First-principles data

| Compound | System | Method | Trap level Et − Ev (0/-1) [eV] | Pressure coefficient of the (0/-1) charge transition level with respect to the valence band edge [meV/GPa] | Pressure derivative of the (0/-1) level depth below the conduction-band minimum [meV/GPa] |
|---|---|---|---|---|---|
| ZB AsGa | vacancy–tin complex (Va_Ga–Sn_Ga), in its lowest form at each charge | r²SCAN | 0.15 | -9 | 119 |